Computed values

| Formula | Case | Method | Remark | Ea for desorption of the gaseous product (Arrhenius, 250 °C) [eV] | Base-10 logarithm of the product desorption rate constant in s⁻¹ at 250 °C |
|---|---|---|---|---|---|
| methylated amorphous SiO₂ with 2.8 Si-CH₃/nm² and 1.4 OH/nm² (model of SiOCH) | reaction O-H* + Ru(EtCp)(NC4H4) → O-Ru(EtCp)* + pyrrole (Ru(EtCp)(NC4H4) = (ethylcyclopentadienyl)(pyrrolyl)ruthenium), in-plane cell area 1.45 nm², pressure of the gas 10 Pa | transition-state theory on HSE06-D3(BJ)//r2SCAN+rVV10 | not checked against measurements; one patch of a glass that a learned potential made; the slab may have a lower form | 1.09 | 6.9 |
| NH₂/NH-terminated amorphous Si₃N₄ (4.3 NH₂/nm², 4.3 NH/nm²) | reaction N-H* + SiMe3(NHSiMe3) → N-SiMe3* + SiMe3(NH2) (SiMe3(NHSiMe3) = hexamethyldisilazane), in-plane cell area 1.16 nm², pressure of the gas 10 Pa | transition-state theory on rev-vdW-DF2//r2SCAN+rVV10 | not checked against measurements; its edge-sharing tetrahedra may be unusually reactive; one patch of a glass that a learned potential made; the slab has a lower form | 0.65 | 12.1 |
| amorphous HfO2 with 6.7 OH per nm² | reaction O-H* + HfCl4 → O-HfCl3* + HCl at a full inhibitor layer of butanethiol (bound by BuSH + OH* → C4H9S* + H2O; 3.3 per nm²), less one molecule per cell,, 1.19 nm² cell, gas at 10 Pa | transition-state theory on HSE06-D3(BJ)//r2SCAN+rVV10 | not checked against measurements; one patch of a glass that a learned potential made; the separated products may be too high; with estimated vibrations | 0.51 | 9.4 |